DFT results

1. Tl2ZnI2Cl2 in P21: DFT-PBE average nearest-neighbor distance for iodine atoms 2.651 Å, average nearest-neighbor distance for chlorine atoms 2.289 Å
2. Sn4P4I3Br in Cm: DFT-PBEsol average nearest-neighbor distance for iodine atoms 2.956 Å, average nearest-neighbor distance for bromine atoms 2.818 Å